- an In vacancy near the interface of Al2O3 on As-terminated In0.5Ga0.5As(001), 2.3 Å into the In0.5Ga0.5As from interface 2, the lower As-terminated (001) face of In0.5Ga0.5As against Al2O3, at a site bonded to 4 As: HSE06 (remark: one site in one model; one charge is only metastable; the defect moves or rebonds away from this site; this method missed its lab check) E(0/-1) − EV, with EV of amorphous Al2O3 4.44 eV, trap level (0/-1) below EC of a-Al2O3 0.99 eV